Simulation summary

1. Rb2SnBr4Cl2 (I4/mmm, tetragonal): HSEsol theoretical least direct gap 2.63 eV, theoretical band gap with spin-orbit coupling 2.58 eV, density 3.94 g/cm³, energy above competing phases 4 meV/atom
2. CsAlO2 (Fd-3m): DFT (PBE) theoretical least direct gap 4.30 eV
3. Ca2RuH4 (P42/mnm, tetragonal): r2SCANh theoretical least direct gap 1.84 eV, density 3.50 g/cm³, energy above competing phases 48 meV/atom
4. CsRbS (P4/nmm, tetragonal): HSE06 hybrid DFT theoretical least direct gap 3.16 eV
5. Rb2LiAsS4 (I-42m, tetragonal): HSE06 hybrid DFT theoretical least direct gap 3.37 eV
6. SrP2O4F4 (C2/c, monoclinic): r2SCAN+rVV10 theoretical least direct gap 6.67 eV
7. Hg3Te2Se (C2, monoclinic): r2SCAN+rVV10 theoretical least direct gap 0.84 eV
8. Na5Co7F24 (P-1): r2SCAN+U theoretical least direct gap 0.20 eV
9. Cs3LaF6 (Fm-3m, cubic): DFT (PBE) theoretical least direct gap 5.33 eV
10. Tl2HfTeO6 (Fm-3m): r2SCANh theoretical least direct gap 2.02 eV, density 10.10 g/cm³, energy above competing phases 101 meV/atom
11. MgScTa2N5 (Cm, monoclinic): HSE06 hybrid DFT theoretical least direct gap 2.18 eV
12. SrClF (I41md): HSE06 hybrid DFT theoretical least direct gap 6.72 eV
13. K2Mg3SiP4 (C222): HSE06 hybrid DFT theoretical least direct gap 2.45 eV
14. BaAg2O4 (Cmmm): HSE06 hybrid DFT theoretical least direct gap 2.63 eV
15. MgHfF6 (P4/mmm): PBE0 theoretical least direct gap 8.27 eV, density 4.06 g/cm³, energy above competing phases 87 meV/atom
16. K2PdSe2 (Immm): HSE06 hybrid DFT theoretical least direct gap 2.37 eV